Calculated properties

2H-MoS2, iron interstitial by the study of a defect in HSE06 (with r²SCAN+rVV10's lattice and size correction) => donor level below the CBM (HSE06) 0.18 eV, HSE06 ionization energy of the deepest defect level, measured from the nearer band edge 0.48 eV
SrMg9Ag2 (space group I41/amd, no. 141) by DFT-HSE06 => theoretical energy gap 0.00 eV
CdGaSbS (space group Pca21, no. 29), neutral missing cadmium atom, Cd-rich by r²SCAN+rVV10 => formation enthalpy 2.40 eV
ScSi(210) slab (space group Pnma, no. 62) by DFT-r2SCAN => surface energy σ 1.28 J m⁻²
CsAg3Ta12O32 (space group P222, no. 16) by DFT-HSE06 => formation enthalpy -2.61 eV/atom
TiMo3As4 (space group Pm), (011) surface by DFT-r2SCAN => r2SCAN molecular adsorption energy of H2O -0.97 eV
Si23CSe48 (space group C2, no. 5) by rev-vdW-DF2 => magnetization M 0.00 Bohr magnetons per atom
K6Zn4O6(O2) (space group P-1, no. 2) by DFT-r2SCAN => theoretical energy gap 2.17 eV